formula & case & method & remark & Cl-S bond distance [angstrom] & interatomic distance of the Cl-Zr bond (adsorbate to substrate) [angstrom] & z coordinate relative to the highest non-hydrogen atom of the slab without adsorbate [angstrom] \\
\hline
bare monoclinic ZrO2(-111) & Cl atom (in ClOS; bonded to S, and to Zr of the surface) of reacted SOCl2 (split into ClOS (on O and Zr) and Cl (on Zr)), coverage 0.75 per nm² & r2SCAN+rVV10 & other products may be lower & 2.38 & 2.76 & 1.8 \\